Calculated properties

## RbY(TeO3)2 (Pnma, #62)
rVV10 results
formation energy per atom: -2.03 eV/atom

## antifluorite K2Te
HSE06, corrected for spin-orbit coupling results
formation energy per atom: -1.14 eV/atom